Compound & System & Theory & Remark & ⁷⁵As isotropic hyperfine coupling constant a_iso [MHz] & ⁷⁵As dipolar hyperfine coupling A_dip (A∥ = A_iso + 2A_dip) [MHz] \\
\hline
cubic gallium(III) arsenide & Vac(As)-H(i) pair, charge +1, spin 1/2, about Cs symmetry, nucleus: As with 4 Ga at 2.45 Å, 6.22 Å from the atom with the most spin & DD-PBE0 on HSE06 geometries & this charge is never the stable one; the isotropic part lacks core polarization & 53.7 & 5.25 \\